## VRh₆Ga in P4/mmm, neutral missing rhodium atom (Va_Rh) (next to 2 Ga, 8 Rh and 2 V), 32-atom cell, μi = μi(pure element)
hybrid DFT (HSE06) results
remark: doubtful: it includes the strain energy of another functional's geometry
E_form: 2.8 eV

## Y5Rh2Pd in Fmmm, neutral Y-on-Rh antisite, 32-atom cell, from the pure elements
SevenNet-l3i5 (machine-learned potential) results
E_form: 3.5 eV

## YNb2Pd9 in I4/mmm, neutral Pd vacancy (site 3 of 4), 24-atom cell, from the pure elements
MACE-MPA-0 (machine-learned potential) results
E_form: 1.9 eV

## Co₂NiAl in I4̄m2, neutral missing nickel atom (VNi), 32-atom cell, μi = μi(pure element)
DFT-PBEsol results
E_form: 1.7 eV

## Sr₂TaNbO₆ in P4/mmm, neutral niobium antisite on the tantalum site (NbTa), 40-atom cell, μi = μi(pure element)
DFT-PBEsol results
E_form: 0.2 eV

## PtVMoSe₆, neutral molybdenum antisite on the selenium site (Mo_Se) (next to 2 Mo and 1 Pt) in a sheet, 27-atom cell, μi = μi(pure element)
PET-MAD-S 1.6 (machine-learned potential) results
E_form: 3.4 eV

## YSc₂ZrSb₂ in I4mm, neutral missing zirconium atom (VZr), 30-atom cell, μi = μi(pure element)
TM results
remark: doubtful: it includes the strain energy of another functional's geometry
E_form: 2.1 eV

## BaGa2Ge2 in Cmcm, neutral Ba vacancy, 30-atom cell, from the pure elements
MACE-MPA-0 (machine-learned potential) results
E_form: 2.5 eV

## CaScHf2N4 in Imma, neutral Hf-on-Sc antisite, 32-atom cell, from the pure elements
PET-OMat-S (machine-learned potential) results
E_form: 0.4 eV

## ZrRh₂Cu in P4/mmm, neutral missing zirconium atom (VZr), 32-atom cell, μi = μi(pure element)
DFT-PBEsol results
E_form: 5.4 eV

## WMo₅Ir₄Pt₂ in Pmm2, neutral tungsten antisite on the platinum site (WPt) (site 1 of 2), 48-atom cell, μi = μi(pure element)
DFT-PBEsol results
E_form: 1.4 eV

## MgVSiO₅ in Cc, neutral missing magnesium atom (Va_Mg), 32-atom cell, μi = μi(pure element)
DFT (r2SCAN) results
E_form: 5.2 eV